| Crystal | Symmetry | Case | Method | Binding energy EB (E_VBM = 0) [eV] | ΔBE [eV] | Initial-state core-level shift [eV] | Final-state part of the XPS binding energy shift [eV] |
|---|---|---|---|---|---|---|---|
| Zn8TeSe7 | F-43m, No. 216 | 2p core orbital of zinc, reference: zinc, in space group 194 | r2SCAN | 1021.36 | -0.44 | -1.54 | 1.10 |